Calculated properties

SnWS2Se2 in C2/m
functional: r²SCAN+rVV10
volume: 23.1 Å³/atom

NaLiCoS2 in Cm
functional: PET-OMat-S (machine-learned potential)
volume: 17.8 Å³/atom

Ge2H4O2SSe in Pc
functional: rVV10
volume: 14.8 Å³/atom

TaVSi in P4/nmm
functional: LAK
volume: 14.9 Å³/atom

SnPTe3 in P-1
functional: PET-OMAD-S (machine-learned potential)
volume: 29.4 Å³/atom

V3Co in Pm-3n, -2% uniaxial deformation along [001]
functional: r²SCAN+rVV10
volume: 12.1 Å³/atom

CsCdCl2Br in P4/mmm
functional: r²SCAN
volume: 30.8 Å³/atom

ScTiPd6 in P4/mmm
functional: OFR2
volume: 15.0 Å³/atom

V7Ru in I4/mmm
functional: MACE-MPA-0 (machine-learned potential)
volume: 13.5 Å³/atom

PbSi5 in Fmm2, at 2 GPa
functional: PET-OMat-S (machine-learned potential)
volume: 23.9 Å³/atom

Sc6AsN5 in P31m, biaxial ε_∥ = -0.5%, (0001) plane
functional: LDA
volume: 14.9 Å³/atom

NaCdF3 in R3c, -1% uniaxial strain along [11-20]
functional: SevenNet-l3i5 (machine-learned potential)
volume: 15.0 Å³/atom